Simulation summary

r2SCAN run on ZrTi2Si6 [Cmcm] finished: crystal density = 4.35 g cm⁻³, decomposition energy (negative if stable) = 16 meV per atom, cohesive energy of the solid = 5.35 eV/atom, D(EF) = 0.20 per eV per atom
r2SCAN run on NaCoNiAs2 [I-4m2] finished: average volume per atom = 16 Å3/atom
r2SCAN+D4 run on SiH4 [P21/c] finished: average volume per atom = 13 Å3/atom
PBE run on Cs4TiSe4 [P42/nmc] finished: formation energy = -1.3 eV/atom
r2SCAN run on LaMgAl [Pnma], (210) surface finished: surface formation energy = 1.0 J/m^2
PBEsol run on ZnAu2RhO4 [P2/m], compare: mixture finished: PBEsol equilibrium volume = 12.27 Å3/atom, PBEsol formation energy = -0.704 eV/atom
PBE run on cubic elpasolite Cs2NaTmF6 finished: average volume per atom = 19 Å3/atom
PBEsol+DMFT at 300 K with a fixed double counting run on Li2Fe3Ni9Si4P3 [P-6], double counting: fixed, kelvin: 300 finished: magnetic-ion contribution to the states at the poorer edge of the DMFT gap (0 if there is no gap or a wide band sets it) = 0.0 %